Computed values

According to DFT (LDA), a (11-20)-oriented SrPtAs surface [P63/mmc, hexagonal] (8.4-Å-thick slab) has a mean NN distance of 2.616 angstrom, a distance between the top and bottom atomic planes of the slab of 6.728 angstrom and a shortest nearest-neighbor distance of 2.367 angstrom.

At the DFT (r2SCAN) level, a neutral interstitial H atom (H_i) in RuB2 [Pmmn, orthorhombic] (24-site supercell) shows an electronic DOS in a window of about ±0.4 eV centered on the Fermi energy of 0.267 states/eV per atom.

According to RPBE, a (100)-oriented slab of TiIrO4 (t_film ≈ 10 Å, surface ∥ parent {110}_tet) has an electronic DOS in a window of about ±0.2 eV centered on the Fermi energy of 0.601 states/eV per atom.

According to PBE+D3(BJ), a neutral Pt interstitial in Pt2S3Te [P3m1] (24-atom cell) has an electronic DOS in a window of about ±0.4 eV centered on the Fermi energy of 0.316 states/eV per atom.

At the PBE0 level, a (010)-oriented ScGa2Al3N6 surface [C2/m, monoclinic] (13.4-Å-thick slab) shows a computed band gap of 2.20 eV.

According to optB88-vdW, a free-standing 2D crystal of SrBiS2F [P4/nmm, tetragonal] (1 layer thick) has an energy of cleavage of 0.61 J/m^2.

According to DFT-PBEsol, GeSiCSn [P3m1, trigonal] has an a of 3.687 angstrom and a c of 18.68 angstrom.

According to DFT (r2SCAN), NbP [I41md, tetragonal] has an E_f of -1.10 eV per atom.